{"compound": "the reaction HfCp2Cl2* → Hf(cyclo[CCHCHCHCH])CpCl2* + H* on Si-terminated HfSi(210) (axes b < c < a)", "method": "harmonic transition-state theory on optB88-vdW//rev-vdW-DF2", "remark": "the same calculation in rev-vdW-DF2 missed its lab check on barriers", "log10 of the rate constant of the forward reaction in s⁻¹ at 200 °C": 5.3, "log10 of the rate constant of the forward reaction in s⁻¹ at 300 °C": 6.6, "log10 of the rate constant of the forward reaction in s⁻¹ at 400 °C": 7.5, "log10 of the fraction of gas-phase collisions with the surface that lead to reaction at 300 °C": 0.0}